Calculated properties

V2Al2PtTe7 (P-3m1, no. 164); r²SCAN+rVV10; formation enthalpy -0.50 eV per atom
Ga2Zn2Ba (I4/mmm, no. 139), no spin; r2SCAN; formation enthalpy -0.39 eV per atom
Bi6Ba5O18 (R3m, no. 160); r2SCAN; formation enthalpy -1.80 eV per atom
HgTc2O8 (P-3); vdW-DF3-opt2; formation enthalpy -1.28 eV per atom
ScRu4Ge4 (I4/mmm); r2SCAN; formation enthalpy -0.35 eV per atom
Ta2Bi4SrO11Te (Pmc21, no. 26); revTPSS; formation enthalpy -2.02 eV per atom
TiKTe2 (R-3m, no. 166); r²SCAN+rVV10; formation enthalpy -1.03 eV per atom
ThRh2Zn (P4/mmm); PBEsol; formation enthalpy -0.70 eV per atom
NiMnAs (Pnma, no. 62); r2SCAN; formation enthalpy -0.40 eV per atom
Y3Se4 (Pm-3m, no. 221); r²SCAN+rVV10; formation enthalpy -2.09 eV per atom
Be2ZnSe3 (R3m, no. 160); r²SCAN+rVV10; formation enthalpy -0.86 eV per atom
AlZnSc2 (Fm-3m, no. 225); r²SCAN+rVV10; formation enthalpy -0.45 eV per atom
Ta3YO6 (P6322, no. 182); r2SCAN; formation enthalpy -2.96 eV per atom
RhIrO4 (P-421m); r2SCAN; formation enthalpy -0.98 eV per atom
vaterite CaCO3 (Cc model); r2SCAN; formation enthalpy -2.43 eV per atom [measured: CaCO3 (R-3c): formation enthalpy -1207.6 kJ/mol (298 K)]
SnGeO4 (Cmmm); r²SCAN+rVV10; formation enthalpy -1.88 eV per atom